Computed values

With r2SCAN+rVV10, we obtain for HfCl4/chlorinated rutile-TiO2(110) (Cl_t 2.6 nm⁻², Cl_br 2.6 nm⁻²) (0.87 intact molecules per nm²) a shortest bond from adsorbate Hf to surface Cl of 2.83 Å, a shortest bond from adsorbate Cl to surface Ti of 2.38 Å, a shortest bond from adsorbate Hf to surface O of 2.17 Å and a largest change in Hf-Cl bond length on adsorption of 0.379 Å.
With r2SCAN+rVV10, we obtain for HfCl4 adsorbed on chlorinated monoclinic HfO2(-111), with 2.3 terminal Cl and 6.9 bridging Cl per nm² (coverage 0.76 per nm², intact) a shortest bond from adsorbate Hf to surface Cl of 2.82 Å and a largest change in Hf-Cl bond length on adsorption of 0.041 Å.